[GGA-PBEsol] Mo₂Ti (P3̄m1, no. 164): elastic Debye temperature = 389.9 K
[GGA-PBEsol] Al₂CuRu (P4/mmm, no. 123): elastic Debye temperature = 510.0 K
[DFT-LDA] TiSiO4 (F-43m): elastic Debye temperature = 452.9 K
[GGA-PBE] NbSiC₂ (P4̄m2, no. 115): elastic Debye temperature = 473.0 K
[GGA-PBEsol] CuMgO₂ (P4̄m2, no. 115): elastic Debye temperature = 454.7 K
[GGA-PBEsol] hexagonal close-packed Ru: elastic Debye temperature = 578.0 K; vs experiment: Debye temperature = 580 K (A3)
[GGA-PBEsol] InLaGe (P6₃/mmc, no. 194): elastic Debye temperature = 244.1 K
[GGA-PBEsol] GaSc₂N₃ (Immm, no. 71): elastic Debye temperature = 743.9 K